Compound, Symmetry, Case, Method, Remark, Formation energy E_f [eV]
NbW2AlN4, Pm, "neutral N vacancy (site 2 of 4), 32-atom cell, from the pure elements", r²SCAN+SOC, -, 1.60
MnFe3Ni4, P2/m, "neutral manganese vacancy, pure-element reservoirs, 32-atom supercell", GGA-PBEsol, -, 1.63
Ba2Au3InGa4, P-4m2, "neutral antisite gallium on the gold sublattice (5-fold site), pure-element reservoirs, 30-atom supercell", HSE, doubtful: it includes the strain energy of another functional's geometry, 0.25
ZnGa8Al2, P4/mmm, "neutral aluminum vacancy, pure-element reservoirs, 33-atom supercell", r²SCAN+SOC, doubtful: it includes the strain energy of another functional's geometry, -0.18
LiAgAl2Se4, I-4, "neutral antisite silver on the aluminum sublattice (site 1 of 2), pure-element reservoirs, 32-atom supercell", r²SCAN+D4, -, 4.06
TiWMn4, F-43m, "neutral hydrogen interstitial defect, pure-element reservoirs, 24-atom supercell", LDA, doubtful: it includes the strain energy of another functional's geometry, -0.16
Hf2Zr2C3O, R-3m, "neutral carbon vacancy (next to 6 Hf), pure-element reservoirs, 32-atom supercell", BEEF-vdW, doubtful: it includes the strain energy of another functional's geometry, 1.48
La2Ni4GeSi3, P-4m2, "neutral silicon vacancy (5-fold site), pure-element reservoirs, 30-atom supercell", r²SCAN+rVV10, -, 2.97
MgSc4Ir2Cu, R-3m, "neutral iridium vacancy, pure-element reservoirs, 32-atom supercell", PET-OMAD-S (machine-learned potential), -, 3.13
Ba2SeH2, P-3m1, "neutral H vacancy, 30-atom cell, from the pure elements", HSE, doubtful: it includes the strain energy of another functional's geometry, 1.10
MgAu6, P4/mmm, "neutral gold vacancy (12-fold site), 28-atom cell, Mg-rich growth conditions", r²SCAN, -, 0.15
BaIr2PdGa4, R-3m, "neutral Ga vacancy (10-fold site), 32-atom cell, from the pure elements", SG4, doubtful: it includes the strain energy of another functional's geometry, 1.77
H2MnSeO5, C2/c, "neutral Mn-on-Se antisite, 36-atom cell, from the pure elements", LDA, not the ground state; doubtful: it includes the strain energy of another functional's geometry, -3.78
indium orthotantalate, Cmmm, "neutral oxygen vacancy (next to 1 In and 2 Ta), pure-element reservoirs, 24-atom supercell", GGA-PBEsol, -, 4.49
NaSc2BiO6, R3, "neutral antisite sodium on the bismuth sublattice, pure-element reservoirs, 40-atom supercell", HSE, doubtful: it includes the strain energy of another functional's geometry, 6.26
Ba4Pd3, I-43d, "neutral palladium vacancy, 28-atom cell, Ba-rich growth conditions", PET-OMat-S (machine-learned potential), -, -0.23